Simulation summary

BaIr2Sn2 (space group P4/nmm), (100) surface, 9.1 Å film; r2SCAN; density of electronic states g(E) within roughly 0.2 eV on either side of the Fermi level 0.568 states/eV per atom
BaIn2O4 (space group #227); PBEsol; ΔEf -1.97 eV/atom
CaLaZn (space group #107), Va_Ca⁰, 27-atom cell, from the pure elements; optB88-vdW (remark: doubtful: it includes the strain energy of another functional's geometry); defect formation enthalpy ΔHf 2.15 eV
IrLa3, (100)-oriented film, about 11 Å thick; r2SCAN; work function 2.90 eV
BrCa5Cl9H5 (space group #1), middle pair; LDA (remark: doubtful: it includes the strain energy of another functional's geometry); E(pair) − E(isolated defects) 0.000 eV
AlAu2 (space group #141), (001)-oriented surface, 22.8 Å film; LDA; density of electronic states g(E) within roughly 0.2 eV on either side of the Fermi level 0.317 states/eV per atom
Ca2O3Sc (space group #71), (001)-oriented surface, 19.7 Å film; r2SCAN; density of electronic states g(E) within roughly 0.2 eV on either side of the Fermi level 0.300 states/eV per atom
Y5Cu4Al (space group P4/mmm); LDA (remark: doubtful: it includes the strain energy of another functional's geometry); ΔEf -0.27 eV/atom
Al2Pd5 (space group #15), (001)-oriented surface, 7.1 Å film; r2SCAN+SOC; work function 4.52 eV
Bi2LuN2Y3 (space group #74); r2SCAN; ΔEf -1.51 eV/atom
HfO8SrV2 (space group #12), N_O (site 2 of 3), 1 in 32; HSE06; calculated max. energy gap near EF 2.145 eV; calculated energy separation between the highest filled and lowest empty states 2.145 eV; cell spin magnetic moment 1 μB; maximum spin magnetic moment on a single atom 0.610 μB
CoNi (space group P-6m2), (11-20) surface, 7.4 Å film; BEEF-vdW; net magnetization 1.22 μ_B/atom
2H-WSe2 (space group P63/mmc); r2SCAN+rVV10; unit cell dimension a 3.300 Å; c lattice constant 13.15 Å; vs measured: a = 3.286 Å (2H)
ClF2K (space group #166), (11-20)-oriented surface, 8.6 Å film; r2SCAN+D3(BJ)-ATM; electron affinity χ 3.13 eV
Al7As3P4 (space group #8), Va_Al⁰ (site 1 of 7), 42-atom cell; vdW-DF2 (remark: doubtful: the moment doesn't fit the electron count, so bands are partly filled on this k-mesh); calculated max. energy gap near EF 1.173 eV; calculated energy separation between the highest filled and lowest empty states 0.000 eV
NbMn2 (space group P63/mmc), neutral Nb vacancy, 36-atom cell, Nb-rich; PET-OMat-S (machine-learned potential); defect formation enthalpy ΔHf 3.11 eV